Computed values

Crystal & Case & Theory & Mean Lu-N bond length [Å] & Mean Lu-C bond length [Å] & Nearest C–H distance between neighboring molecules [Å] & Shortest H···H contact between neighboring molecules [Å] & Shortest C···C contact between neighboring molecules [Å] \\
\hline
solid Lu(C11H24N3)(C5H5)2 (C11H24N3 has SMILES CC(C)[N-]C(=NC(C)(C)C)NC(C)C) & molecular crystal, space group Pbca, 8 formula units per primitive cell, hypothetical packing copied from the Yb analogue & rev-vdW-DF2 & 2.240 & 2.612 & 2.69 & 2.13 & 3.48 \\